Computed values

crystal, symmetry, theory, calculated bandgap energy [eV]
Ca8AsP5, I-4, HSE06, 0.0
Rb3KNa2Bi2, No. 156, HSE06, 0.4
Ba2CuAu6In, No. 12, r²SCAN, 0.0
TlCuUS3, No. 63, HSE06, 2.0
Ba2HfO2S2, No. 139, HSE06, 3.6
In5Se8, No. 216, HSE06, 0.0
CeAsO3, No. 11, HSE06, 3.5
arsenopyrite-type RuSbS, -, HSE06, 1.5
ScPaV2O8, No. 82, HSE06, 2.2
NaNi4P3, P4/mmm, HSE06, 0.0
CsPu2O6, No. 2, r²SCAN+U, 1.2
W3MoSe4S4, No. 156, r²SCAN+rVV10, 0.6
HfPdSi, No. 11, HSE06, 0.0
TlHgMn2Cl8, P-1, HSE06, 0.5
RaCuCmS3, No. 63, r²SCAN+rVV10, 1.5
Zn2InF8, No. 2, HSE06, 0.7
Rh4IrIn5, No. 123, HSE06, 0.0
KLiPtCl6, No. 149, HSE06, 3.5
Fr2RbH3, No. 139, r²SCAN+rVV10, 2.4
Rb2HgTiS4, No. 70, r²SCAN+rVV10, 2.3
Ni6RuPt5, No. 71, r²SCAN, 0.0
RbNaGa2H8, No. 148, HSE06, 6.3
Mo4GaSiC2, P-6m2, r²SCAN, 0.0
Fr2Te5, C2/m, HSE06, 1.1